Simulation summary

BaSrHf2S6 [P-6m2, no. 187] was studied in LDA (remark: doubtful: it includes the strain energy of another functional's geometry), where its ΔEf equals -1.85 eV per atom.